## perovskite rubidium calcium hydride, +0.8% (001) biaxial strain
GW (G0W0@PBE) results
computed minimum vertical band gap: 5.850 eV

## In3Ga4AlAs8 in Pm
evGW0@r²SCAN results
computed minimum vertical band gap: 0.818 eV
median of the optical transition energies: 4.575 eV

## Zn₃Mg₃S₅Se in P1, no. 1
r²SCAN results
computed minimum vertical band gap: 3.228 eV

## HgZn4Te5 in R3m
PBE0 results
computed minimum vertical band gap: 1.917 eV